Task: estimate the r²SCAN on HSE06 geometries result for Li on Mg's site next to a vacancy of Mg in MgO (Fm-3m) (charge 0, spin 1/2, about C2v symmetry, nucleus: Mg with 6 O at 2.02 to 2.32 Å, 2.32 Å from the atom with the most spin, mean of 4 alike) (remark: the isotropic part lacks core polarization).
Answer: ²⁵Mg isotropic hyperfine coupling constant 0.63 MHz and axial component b of the ²⁵Mg hyperfine tensor (A∥ = A_iso + 2b) -0.16 MHz